With PBEsol on r²SCAN geometries, we obtain for Os_i migration in RuSi (Pm-3m, cubic) (remark: not checked against measurements) a migration barrier in all three dimensions of 0.92 eV, a highest saddle-point energy along the Os diffusion path relative to bulk Os of 8.83 eV, an energy of the true interstitial relative to the lowest-energy configuration, in which it occupies a host site of 0.29 eV and a direct interstitial hopping barrier (no intermediate substitutional configuration) of 0.64 eV.